Simulation summary

At the r2SCAN+rVV10 level, CsK4I5 (space group Immm) shows an average volume per atom of 46 Å3/atom. At the r2SCAN meta-GGA level, BaSrPt8B2 (space group #191) shows an unscreened Drude plasma energy of 3.63 eV, a smallest principal Drude plasma energy ħω_p of 2.79 eV, an energy of the lowest-lying plasmon of 20.90 eV, a localized surface plasmon resonance quality factor −ε_1/ε_2 at 633 nm of 0.05, a total solar absorptance of an opaque surface of 42 % and a daylight transmission at 10 nm thickness of 23 %. At the r2SCAN+rVV10 level, SrCl2·2H2O (space group #15) shows a mean atoms-in-molecules (AIM) charge on Sr of 1.67 e, a mean atoms-in-molecules (AIM) charge on O of -1.27 e, a mean atoms-in-molecules (AIM) charge on H of 0.61 e and a mean atoms-in-molecules (AIM) charge on Cl of -0.79 e. At the r2SCAN meta-GGA level, Mn3AlB4 (space group #47) shows a d ln μ/d ln V of the magnetic moment μ of 2.34 and a bulk modulus −V(∂P/∂V) of 137 GPa. According to r2SCAN meta-GGA, SrCa8Ag6 (space group #148) has a per-atom electron population of the occupied Ag(4d) states of 9.9 and an E_F-referenced center of mass of the occupied Ag 4d partial DOS of -5.14 eV. According to r2SCAN meta-GGA, Li2TaNbO6 (space group #146) has a shear modulus of 79.1 GPa, a Young's modulus E of 196 GPa, a transverse contraction ratio of 0.24, a ρ of 6.05 g/cm^3, a bulk modulus −V(∂P/∂V) of 124 GPa and an A_U of 0.04. At the r2SCAN+rVV10 level, Cs3TlBr4 (space group #13) shows an occupied Br 4p band center relative to the valence band maximum of -0.96 eV. According to r2SCAN+rVV10, CaPtCl6 (space group #15) has a mean Bader atomic volume of calcium of 14.1 Å3, a mean Bader atomic volume of platinum of 14.1 Å3 and a mean Bader atomic volume of chlorine of 27.2 Å3. At the r2SCAN+U level, Rb2NaCu2F7 (space group #139) shows an energy above the convex hull of 68 meV atom⁻¹ and a ρ of 4.25 g/cm^3. According to r2SCAN meta-GGA, MgRhF6 (space group #148) has a formation energy per atom of -2.5 eV/atom. According to r2SCAN meta-GGA, K2(OH)Br (space group #11) has a mean atoms-in-molecules (AIM) charge on K of 0.84 e, a mean atoms-in-molecules (AIM) charge on O of -1.34 e, a mean atoms-in-molecules (AIM) charge on H of 0.50 e and a mean atoms-in-molecules (AIM) charge on Br of -0.83 e. According to r2SCAN meta-GGA, TmCr2Si2 (space group #139) has an intraband plasma frequency of 3.11 eV, a root-mean-square Fermi velocity of 3.68 ×10⁵ m/s, a ρλ of 20.6 ×10⁻¹⁶ Ω m², an ω_p,min of 2.65 eV, a plasma frequency along the direction where it is highest of 3.31 eV and a resistivity × MFP along the best axis of 18.7 ×10⁻¹⁶ Ω m².